compound, method, remark, height of the Si atom above the sheet's outer atomic plane (charge +1) [Å], Bader charge of the Si atom (charge +1) [e], net spin moment (charge 0) [μB], "distance from the Si atom to its nearest neighbour, Se (charge 0) [Å]", height of the Si atom above the sheet's outer atomic plane (charge 0) [Å], Bader charge of the Si atom (charge 0) [e]
single Si atom adsorbed on a suspended 2H-WSe2 monolayer, HSE06, "such sites, shapes and spins missed their lab check", 1.78, 0.69, 2, 2.38, 2.35, 0.23